## reaction Me-amd* → CH3NC(CH3)NCH2* + H* on Ru(10-15) precovered with 17.7 Si per nm², 1.35 nm² cell, Me-amd: N,N'-dimethylacetamidinate
harmonic transition-state theory on RPBE//rev-vdW-DF2 results
remark: an adsorbed state may be short-lived; the surface itself rearranges; the layer rearranges into a lower form than its reference; the layer is metastable; a lower path, on which other bonds change too, may exist
log₁₀(k_−1/s⁻¹), reverse step, per site with θ = 1 for each reacting adsorbate, T = 300 °C: -5.1

## normal-density amorphous SiO2 prepared by bond switching with a single Rh interstitial, charge 0, mean over cells
DD-PBE0 on r2SCAN geometries results
remark: not checked against measurements; the glass is a bond-switching model
effective migration barrier over 10 Å, measured from the lowest site: 1.00 eV

## Ni(iPr-amd)2* → Ni(CH3CH(CH3)NC(CH3)NC(CH3)CH3)(iPr-amd)* + H* on Al/Ni-terminated NiAl(110) with 2.4 CH3 per nm² preadsorbed, 1.64 nm² cell, iPr-amd: N,N'-diisopropylacetamidinate
rev-vdW-DF2 results
remark: this method missed its lab check on clean surfaces' barriers; the barrier may be far too high, as the path may not begin at the reactant's lowest pose; the surface itself rearranges
forward activation barrier from the adsorbed reactant: 1.32 eV

## (B, La) co-doped layered hexagonal AlN with 8.33% B and 8.33% La on the cation sites, layers held flat, stress-free, one quasi-random Al40B4La4N48 cell
PBEsol results
remark: not checked against measurements
energy above the wurtzite phase: 259.2 meV per formula unit